DFT results

When [Ta(C$_{5}$H$_{7}$O$_{2}$)(OH)$_{4}$] in aqueous solution (octahedral, singlet, ligand bound by 2 carbonyl O; ligand, in any protonation state: acetylacetonate) is calculated with B3LYP-D4/C-PCM with 12 explicit outer waters, the mean bond length from Ta to the ligand's carbonyl O is 2.118 Å, the average Ta–OH bond length is 1.948 Å, the number of solute–H···OH₂ hydrogen bonds to the outer waters is 3 and the total number of HBs accepted from the outer solvating waters is 4.